Computed values

Q: What does DFT (r2SCAN) give for Cu2CdSnSeS3 (Cm)?
A: The ΔE_f is -0.51 eV atom⁻¹.

Q: What does r2SCAN+rVV10 give for VBr3 (Fddd)?
A: The highest magnetic moment on any atom is 1.82 μB, the volume magnetization μ_0M is 0.00 T and the ferromagnetic stabilization energy relative to the lowest competing magnetic order is -112 meV per magnetic atom.